Simulation summary

Neutral interstitial nitrogen (N_i) in TaHfCa2N4 (P2/m, no. 10) (32-site supercell, all Δμ = 0 relative to the elemental phases) was studied in BEEF-vdW (remark: doubtful: it includes the strain energy of another functional's geometry), where its formation enthalpy equals 3.0 eV.

A neutral chlorine monovacancy (V_Cl) (site 3 of 3) in C3Se2Cl4 (P2_1/m, no. 11) (36-site supercell, all Δμ = 0 relative to the elemental phases) was studied in HSE06+D3(BJ) (remark: doubtful: it includes the strain energy of another functional's geometry), where its formation enthalpy equals 2.9 eV.

Within HSE06+D3(BJ), a neutral indium-on-sulfur antisite defect (In_S) (site 2 of 4) in Ga3InS4 (R3m, no. 160) (32-site supercell, all Δμ = 0 relative to the elemental phases) (remark: doubtful: it includes the strain energy of another functional's geometry) is found to have a formation enthalpy of 3.4 eV.

Within r2SCAN meta-GGA, neutral hydrogen at an interstitial site (H_i) in MnW2B2 (P4/mbm, no. 127) (30-site supercell, all Δμ = 0 relative to the elemental phases) (remark: not the ground state; doubtful) is found to have a formation enthalpy of 0.8 eV.

A neutral manganese-on-gallium antisite defect (Mn_Ga) (6-fold site) in Ga6Fe6Mn (Immm, no. 71) (26-site supercell, all Δμ = 0 relative to the elemental phases) was studied in HSE06 hybrid DFT (remark: doubtful: it includes the strain energy of another functional's geometry), where its formation enthalpy equals 1.3 eV.

A neutral tellurium monovacancy (V_Te) (site 2 of 6) in PtZrHfTe6 (P3m1, no. 156) (36-site supercell, all Δμ = 0 relative to the elemental phases) was studied in MS0 (remark: doubtful: it includes the strain energy of another functional's geometry), where its formation enthalpy equals 2.9 eV.

Within DFT (PBEsol), a neutral ruthenium monovacancy (V_Ru) (site 3 of 4) in Al2RhRu2Ta (P4mm, no. 99) (48-site supercell, all Δμ = 0 relative to the elemental phases) (remark: doubtful) is found to have a formation enthalpy of 1.6 eV.

Within WC, neutral oxygen at an interstitial site (O_i) in AlIn7P8 (Fmm2, no. 42) (32-site supercell, all Δμ = 0 relative to the elemental phases) (remark: doubtful: it includes the strain energy of another functional's geometry) is found to have a formation enthalpy of -2.2 eV.

A neutral germanium monovacancy (V_Ge) (site 10 of 10) in Ge10Si5C (P1, no. 1) (32-site supercell, all Δμ = 0 relative to the elemental phases) was studied in r2SCAN+SOC (remark: doubtful: it includes the strain energy of another functional's geometry), where its formation enthalpy equals 2.6 eV.

A neutral P vacancy (site 1 of 5) in Ga3Al3P5Sb (P3m1) (36-atom cell, from the pure elements) was studied in r2SCAN+SOC (remark: doubtful: it includes the strain energy of another functional's geometry), where its formation enthalpy equals 4.5 eV.

A neutral niobium monovacancy (V_Nb) (site 4 of 4) in MoNb4CN4 (P3m1, no. 156) (40-site supercell, all Δμ = 0 relative to the elemental phases) was studied in DFT-LDA (remark: doubtful: it includes the strain energy of another functional's geometry), where its formation enthalpy equals 4.4 eV.

Within DFT-LDA, a neutral sulfur monovacancy (V_S) (site 2 of 4) in Zr3S4Te2 (P3m1, no. 156) (36-site supercell, all Δμ = 0 relative to the elemental phases) (remark: doubtful: it includes the strain energy of another functional's geometry) is found to have a formation enthalpy of 4.5 eV.

A neutral iodine-on-tellurium antisite defect (I_Te) in BaTeI (C2/m, no. 12) (30-site supercell, all Δμ = 0 relative to the elemental phases) was studied in PET-MAD-S 1.6 (machine-learned potential), where its formation enthalpy equals -0.6 eV.

A neutral hafnium-on-zirconium antisite defect (Hf_Zr) (site 3 of 3) in NbZr3HfN5 (I4mm, no. 107) (50-site supercell, all Δμ = 0 relative to the elemental phases) was studied in r2SCAN meta-GGA (remark: doubtful: the cells may differ in a second way, such as a distortion that only some of them made, so their differences needn't come from the stated change), where its formation enthalpy equals -0.4 eV.

A neutral iridium monovacancy (V_Ir) (next to 3 Co, 8 Ir and 1 Ni) in NiCoIr6 (C2/m, no. 12) (32-site supercell, all Δμ = 0 relative to the elemental phases) was studied in SevenNet-l3i5 (machine-learned potential), where its formation enthalpy equals 1.7 eV.

A neutral niobium-on-molybdenum antisite defect (Nb_Mo) (site 1 of 4) in Mo15Nb (Pm-3m, no. 221) (32-site supercell, μ_Nb at the Nb-rich limit) was studied in DFT (PBEsol), where its formation enthalpy equals -0.4 eV.

Within r2SCAN+D3(BJ), a neutral selenium-on-sulfur antisite defect (Se_S) (next to 3 Ta) in TaHf2S2Se4 (P3m1, no. 156) (36-site supercell, all Δμ = 0 relative to the elemental phases) is found to have a formation enthalpy of 0.4 eV.

Within HSE06 hybrid DFT, a neutral H interstitial in Nb2MoGa2 (P4/mbm) (30-atom cell, from the pure elements) (remark: doubtful: it includes the strain energy of another functional's geometry) is found to have a formation enthalpy of -0.4 eV.

Within PET-OMat-S (machine-learned potential), a neutral magnesium monovacancy (V_Mg) (next to 1 Ga, 10 Mg and 1 Zn) in GaZnMg6 (C2/m, no. 12) (32-site supercell, all Δμ = 0 relative to the elemental phases) is found to have a formation enthalpy of 0.6 eV.

A neutral aluminum monovacancy (V_Al) (site 1 of 2) in Al2CuNiPt2 (R3m, no. 160) (24-site supercell, all Δμ = 0 relative to the elemental phases) was studied in DFT (PBEsol), where its formation enthalpy equals 2.9 eV.

A neutral silver-on-gold antisite defect (Ag_Au) (next to 2 Ag, 7 Au and 2 Ge) in Ag2Au6Ge (Cmmm, no. 65) (27-site supercell, all Δμ = 0 relative to the elemental phases) was studied in DFT (PBEsol) (remark: doubtful: the cells may differ in a second way, such as a distortion that only some of them made, so their differences needn't come from the stated change), where its formation enthalpy equals -0.1 eV.

Neutral hydrogen at an interstitial site (H_i) in ZnHgCd4Te6 (Cm, no. 8) (36-site supercell, all Δμ = 0 relative to the elemental phases) was studied in vdW-DF3-opt2 (remark: doubtful: it includes the strain energy of another functional's geometry), where its formation enthalpy equals 1.4 eV.

A neutral sulfur monovacancy (V_S) (site 6 of 6) in CdPbS2 (P1, no. 1) (24-site supercell, all Δμ = 0 relative to the elemental phases) was studied in HSE06 hybrid DFT (remark: doubtful: it includes the strain energy of another functional's geometry), where its formation enthalpy equals 2.2 eV.

A neutral lanthanum-on-bismuth antisite defect (La_Bi) (site 1 of 2) in AlBi2LaO6 (R3, no. 146) (30-site supercell, all Δμ = 0 relative to the elemental phases) was studied in HSE06 hybrid DFT (remark: doubtful: it includes the strain energy of another functional's geometry), where its formation enthalpy equals -5.8 eV.